Nb₂WS₄Se₂, phosphorus substitutional on selenium in a sheet, 1 of 8 replaced by LDA (remark: doubtful) => electron work function 6.2 eV
Pb₃Zn₂S₅ [C2/m], (010) facet, d_slab = 4.1 Å by rev-vdW-DF2 => CBM depth below vacuum 3.8 eV
Pd3AuSn [C2/c], (001) surface, 6.9 Å film by r2SCAN => surface energy γ 1.1 J m-2
Ba₄IrCuZn₂ [P6̄m2], (112̄0) facet, d_slab = 6.6 Å by HSEsol (remark: doubtful: it includes the strain energy of another functional's geometry) => surface energy γ 0.6 J m-2